DFT results

LiOH·H2O (C2/m, No. 12), electrons as charge carriers by r2SCAN + spin-orbit coupling → highest power factor over relaxation time (300 K) 3.1 ×10¹⁰ W/(m K² s), highest power factor over relaxation time (600 K) 8.7 ×10¹⁰ W/(m K² s), highest power factor over relaxation time (900 K) 16 ×10¹⁰ W/(m K² s)
Tl2PbMo2O8 (R-3m, No. 166), electrons as charge carriers by HSE06 + spin-orbit coupling → Seebeck coefficient at 900 K (doping 1e+18 per cm³) -710 μV/K, Seebeck coefficient at 900 K (doping 1e+19 per cm³) -511 μV/K, Seebeck coefficient at 900 K (doping 1e+20 per cm³) -313 μV/K, Seebeck coefficient at 900 K (doping 1e+21 per cm³) -121 μV/K
GaC4N2H4Cl3 (C2/c), electrons by HSE06 + spin-orbit coupling → Seebeck coefficient at 900 K (doping 1e+18 per cm³) -757 μV/K, Seebeck coefficient at 900 K (doping 1e+19 per cm³) -558 μV/K, Seebeck coefficient at 900 K (doping 1e+20 per cm³) -360 μV/K, Seebeck coefficient at 900 K (doping 1e+21 per cm³) -157 μV/K
Mg3HgS4 (P-43m, No. 215) by r2SCAN (remark: signs depend on the cell's orientation) → piezoelectric stress coefficient (e14) 0.35 C/m²
LiHgPO4 (P-421m) by r2SCAN+rVV10 → mean phonon frequency (Li) 426 cm-1, mean phonon frequency (Hg) 92 cm-1, mean phonon frequency (P) 626 cm-1, mean phonon frequency (O) 491 cm-1
BiNiIrO6 (P42nm, No. 102) by r2SCAN+U → highest phonon frequency 719 cm-1, mean phonon frequency 361 cm-1, Debye temperature of the mean phonon frequency 692 K, widest phonon gap 82 cm-1, zero point energy 67.0 meV/atom, isochoric specific heat at 298 K 0.307 J/(g K)
Lu3BiO3 (C2/m) by HSE06 + spin-orbit coupling → undoped conductivity over relaxation time (best conducting, 300 K) 0.0027 ×10¹⁸ per Ω m s, undoped conductivity over relaxation time (best conducting, 600 K) 0.72 ×10¹⁸ per Ω m s, undoped conductivity over relaxation time (best conducting, 900 K) 5.3 ×10¹⁸ per Ω m s, undoped conductivity over relaxation time (second, 300 K) 0.00024 ×10¹⁸ per Ω m s, undoped conductivity over relaxation time (second, 600 K) 0.045 ×10¹⁸ per Ω m s, undoped conductivity over relaxation time (second, 900 K) 0.27 ×10¹⁸ per Ω m s
La2SiO4Te (Pbcm, No. 57), at a temperature of 300 K by r2SCAN → median free path (heat carriers) 14 nm, median speed (heat carriers) 2.0 km/s, median lifetime (heat carriers) 7.4 ps
stillwellite-type BaBPO5, at a temperature of 600 K by r2SCAN → frequency below which heat is carried (50%) 70 cm-1, frequency below which heat is carried (90%) 674 cm-1
Sr(ClO4)2·4H2O (P-1), holes by HSE06 + spin-orbit coupling (remark: The holes are so heavy that they may hop rather than move in bands, which the calculation assumes) → highest power factor over relaxation time (300 K) 3.6 ×10¹⁰ W/(m K² s), highest power factor over relaxation time (600 K) 3.6 ×10¹⁰ W/(m K² s), highest power factor over relaxation time (900 K) 3.4 ×10¹⁰ W/(m K² s)
half-Heusler ZrRuTe by r2SCAN (remark: signs depend on the cell's orientation) → Pockels coefficient (r41) -0.95 pm/V
CaGd2O4 (Fd-3m, No. 227) by r2SCAN and HSE06 → static dielectric constant 14.4
YPd2Sb (Fm-3m, No. 225), holes by r2SCAN + spin-orbit coupling (remark: The undoped crystal's own electrons and holes change the coefficient by 10 μV/K or more up to 10²¹ per cm³ at 300 K, up to 10²¹ at 600 K and up to 10²¹ at 900 K, and the second set's often at heavier doping and lower temperature too. Those values, of which some even have their sign reversed, hang on the overlap, and on giving electrons and holes the same relaxation time. HSE06 gives these bands no gap) → Seebeck coefficient at 900 K (doping 1e+18 per cm³) -15 μV/K, Seebeck coefficient at 900 K (doping 1e+19 per cm³) -15 μV/K, Seebeck coefficient at 900 K (doping 1e+20 per cm³) -15 μV/K, Seebeck coefficient at 900 K (doping 1e+21 per cm³) -13 μV/K
SrZn(SeO4)2 (R-3, No. 148), holes by HSE06 + spin-orbit coupling (remark: The holes are so heavy that they may hop rather than move in bands, which the calculation assumes) → Seebeck coefficient at 300 K (doping 1e+18 per cm³) 816 μV/K, Seebeck coefficient at 300 K (doping 1e+19 per cm³) 618 μV/K, Seebeck coefficient at 300 K (doping 1e+20 per cm³) 420 μV/K, Seebeck coefficient at 300 K (doping 1e+21 per cm³) 224 μV/K
RbGe3NbO9 (P-6c2, No. 188) by r2SCAN → elastic constant (C11) 114 GPa, elastic constant (C12) 25.6 GPa, elastic constant (C13) 52.5 GPa, elastic constant (C33) 163 GPa, elastic constant (C44) 31.1 GPa
Zr2RuPdBi2 (I-42d, No. 122), at a temperature of 300 K by r2SCAN → lattice thermal conductivity 8.3 W/(m K), isotopically pure lattice thermal conductivity 8.4 W/(m K), lattice thermal conductivity in 100 nm grains 4.5 W/(m K), lattice thermal diffusivity 4.7 mm²/s, isochoric heat capacity 1.78 MJ/(m³ K), heat capacity weighted anharmonic linewidth percent of frequency 0.58
HfTi2N (Cmmm, No. 65) by r2SCAN → percent change of axes for 1 percent of volume (a) 0.32, percent change of axes for 1 percent of volume (b) 0.37, percent change of axes for 1 percent of volume (c) 0.31
1:2 ordered perovskite Ba3MgTa2O9, at a temperature of 300 K by r2SCAN → cubic forces at classical thermal displacements percent of harmonic 14, four phonon percent of heat carrying phonons scattering 6, tunnelling percent of conductivity 7
LuRhO3 perovskite by r2SCAN → mean on site force constant (Lu) 216 N/m, mean on site force constant (Rh) 479 N/m, mean on site force constant (O) 218 N/m
RuBr3 (Pmmn, No. 59), holes by HSE06 + spin-orbit coupling → Seebeck coefficient at 900 K (doping 1e+18 per cm³) -170 μV/K, Seebeck coefficient at 900 K (doping 1e+19 per cm³) 567 μV/K, Seebeck coefficient at 900 K (doping 1e+20 per cm³) 438 μV/K, Seebeck coefficient at 900 K (doping 1e+21 per cm³) 239 μV/K
In5GaS8 (I-4, No. 82) by r2SCAN → mean on site force constant (In) 98 N/m, mean on site force constant (Ga) 148 N/m, mean on site force constant (S) 92 N/m
NiGeSe3 (C2/m, No. 12) by r2SCAN+rVV10 → rms displacement along one axis at 0 K (Ni) 0.045 Å, rms displacement along one axis at 0 K (Ge) 0.043 Å, rms displacement along one axis at 0 K (Se) 0.045 Å
LiGeBO4 (I-4, No. 82) by r2SCAN → largest Pockels coefficient 1.45 pm/V, largest n3r 7.06 pm/V, largest n3r over the permittivity along the field 1.14 pm/V
W2CoB2 (Immm), B 1s core level, reference: ZrB2, in space group 191 by r2SCAN → binding energy from the Fermi level 188.15 eV, binding energy shift 0.25 eV, initial state part of the shift 0.37 eV, screening part of the shift -0.12 eV